Calculated properties

At the PBEsol level, TaNb3 (space group Cmcm) (on the lattice of TaW3) shows an electronic DOS in a window of about ±0.2 eV centered on the Fermi energy of 1.266 states/eV per atom.

According to HSE06, orthorhombic PtPd (space group Pmmn) has an electronic DOS in a window of about ±0.2 eV centered on the Fermi energy of 1.106 states/eV per atom and an average band velocity magnitude at E_F of 4.747 10⁵ m/s.

At the LDA level, cubic ZrNiCuZn (space group F-43m) shows an electronic DOS in a window of about ±0.2 eV centered on the Fermi energy of 0.781 states/eV per atom and an average band velocity magnitude at E_F of 3.444 10⁵ m/s.

According to PBEsol, monoclinic Ba2HfZrP4 (space group P2/m) has an electronic DOS in a window of about ±0.2 eV centered on the Fermi energy of 0.188 states/eV per atom, a Voigt–Reuss–Hill shear modulus of 45.11 GPa, a VRH-averaged elastic modulus E of 113.3 GPa, a VRH Poisson's ratio of 0.256, a polycrystalline longitudinal elastic wave velocity v_l of 4.845 km/s and a polycrystalline transverse sound velocity of 2.775 km/s.

According to HSE06, tetragonal ScPd2Si2 (space group I4/mmm) has an electronic DOS in a window of about ±0.2 eV centered on the Fermi energy of 0.426 states/eV per atom.

At the PBEsol+SOC level, Ti5Rh3 (space group P4/mmm) shows an electronic DOS in a window of about ±0.2 eV centered on the Fermi energy of 0.786 states/eV per atom.

According to LDA, tetragonal YNi2GeSb (space group I4mm) has an electronic DOS in a window of about ±0.2 eV centered on the Fermi energy of 0.448 states/eV per atom.

At the HSE06 level, trigonal V6CN2 (space group P312) shows an electronic DOS in a window of about ±0.2 eV centered on the Fermi energy of 0.328 states/eV per atom, a Voigt–Reuss–Hill shear modulus of 163.8 GPa, a VRH-averaged elastic modulus E of 416.1 GPa, an elastic stiffness c11 of 516.7 GPa, an elastic stiffness c12 of 186.0 GPa and an elastic stiffness c13 of 195.0 GPa.

At the r2SCAN level, tetragonal gold(I) fluoride (space group I4/mmm) shows an electronic DOS in a window of about ±0.2 eV centered on the Fermi energy of 0.983 states/eV per atom and an average band velocity magnitude at E_F of 1.863 10⁵ m/s.

According to LDA+SOC, Sc3Pt2In (space group P4/mmm) has an electronic DOS in a window of about ±0.2 eV centered on the Fermi energy of 0.727 states/eV per atom.

At the HSE06 level, Mg5Y (space group Cmmm) shows an electronic DOS in a window of about ±0.2 eV centered on the Fermi energy of 0.456 states/eV per atom.

According to WC, Sc2CH2 (space group P-3m1) has an electronic DOS in a window of about ±0.2 eV centered on the Fermi energy of 0.144 states/eV per atom.

At the OFR2 level, rock salt zirconium nitride (space group Fm-3m) (+0.8% biaxial strain parallel to (110)) shows an electronic DOS in a window of about ±0.2 eV centered on the Fermi energy of 0.335 states/eV per atom, an average band velocity magnitude at E_F of 10.04 10⁵ m/s, an energy difference ΔE with respect to the unstrained lattice of 2.078 meV atom⁻¹ and a mean biaxial stress (tension positive) of 3.847 GPa.

At the r2SCAN level, rhombohedral Au5Pb (space group R32) shows an electronic DOS in a window of about ±0.2 eV centered on the Fermi energy of 0.279 states/eV per atom.

At the HSE06 level, hcp calcium (space group P63/mmc) (remark: doubtful) shows an electronic DOS in a window of about ±0.2 eV centered on the Fermi energy of 0.883 states/eV per atom.

According to HSE06, monoclinic Ta3VC2Si2 (space group Pm) has an electronic DOS in a window of about ±0.2 eV centered on the Fermi energy of 0.372 states/eV per atom.

According to r2SCAN, BaPdZnGa (space group R3m) has an electronic DOS in a window of about ±0.2 eV centered on the Fermi energy of 0.493 states/eV per atom, an average band velocity magnitude at E_F of 5.868 10⁵ m/s, a direction-averaged ω_p of 4.835 eV, an ω_p (basal plane) of 5.715 eV, a product of resistivity and electron mean free path, averaged over directions of 16.43 10⁻¹⁶ Ω m² and a product of resistivity and electron mean free path in the ab plane of 12.17 10⁻¹⁶ Ω m².

At the HISS+SOC level, HfWTi2Si4 (space group Pm) (on the lattice of HfZrTi2Si4) shows an electronic DOS in a window of about ±0.2 eV centered on the Fermi energy of 0.372 states/eV per atom.

According to WC, PdSi2 (space group I4/mcm) has an electronic DOS in a window of about ±0.2 eV centered on the Fermi energy of 0.371 states/eV per atom.

At the WC level, tetragonal Ta3V3N4 (space group P4mm) shows an electronic DOS in a window of about ±0.2 eV centered on the Fermi energy of 0.470 states/eV per atom.

According to BEEF-vdW, Ru3PtNi2 (space group P3m1) has an electronic DOS in a window of about ±0.2 eV centered on the Fermi energy of 1.371 states/eV per atom, an electron spin polarization in an energy window around E_F of -43.93 % and a highest spin moment of any atom of 0.668 μB.

At the r2SCAN level, monoclinic Mo2TiS5Se (space group Cm) (using the Hf2TiS5Se cell parameters) shows an electronic DOS in a window of about ±0.2 eV centered on the Fermi energy of 0.343 states/eV per atom.

According to PBEsol, orthorhombic TiPt5 (space group Cmmm) (using the TiRu5 cell parameters) has an electronic DOS in a window of about ±0.2 eV centered on the Fermi energy of 0.739 states/eV per atom.

According to HSE06, tetragonal LaPdSiN (space group P4/nmm) has an electronic DOS in a window of about ±0.2 eV centered on the Fermi energy of 0.294 states/eV per atom.